DFT results

| formula | system | method | remark | radial distance r from the vacancy site to each of the 4 nearest As atoms [Å] |
|---|---|---|---|---|
| zinc-blende InAs | indium monovacancy (V_In), charge -3 | r2SCAN | a lower structure may have been missed; this charge state may not be the stable one | 2.26 |